Calculated properties

[DFT-PBE] tetragonal NbTaCr2N2 (#99), fixed NbWCr2N2 cell: mean nearest-neighbour distance = 2.075 Å, avg. NN distance at the Ta site (5 neighbors) = 2.173 Å
[GW (G₀W₀@PBE)] tetragonal CaTiO3 (#99): calculated Eg = 4.0 eV; vs experiment: CaTiO3 (Pnma): band gap = 3.62 eV
[DFT-PBEsol] rhombohedral Fe2Co4TlGa (#166): largest local spin magnetic moment μ_spin = 2.796 μ_B
[DFT-PBE] smithsonite (ZnCO3) (R-3c), -2% biaxial strain in the (10-10) plane: ΔE vs. the undeformed cell = 5.231 meV atom⁻¹